DFT results

compound; symmetry; functional; result
monoclinic ZrV3O9; Cc, #9; HSE06; computed minimum direct energy gap 1.90 eV
cubic Rb6VCl8; Fm-3m, #225; HSE06; computed minimum direct energy gap 3.60 eV
orthorhombic FrK4Br5; Immm, #71; HSE06; "computed minimum direct energy gap 5.28 eV; computed band gap including spin-orbit coupling 5.05 eV; computed min. direct gap (incl. SOC) 5.11 eV"
monoclinic Li4TiTe3O12; P2, #3; HSE06; "computed minimum direct energy gap 3.40 eV; computed band gap including spin-orbit coupling 3.20 eV; computed min. direct gap (incl. SOC) 3.40 eV"
LiTlMg2Cl6; C2/c; r²SCAN+rVV10; "computed minimum direct energy gap 4.62 eV; computed band gap including spin-orbit coupling 4.26 eV"
monoclinic AgHfGeO5; C2/c, #15; HSE06; "computed minimum direct energy gap 2.24 eV; computed band gap including spin-orbit coupling 2.11 eV"
monoclinic LiBa2AsO; P21/m, #11; HSE06; "computed minimum direct energy gap 1.64 eV; computed band gap including spin-orbit coupling 1.61 eV"
CsNpWO6; Imma; HSE06; computed minimum direct energy gap 2.21 eV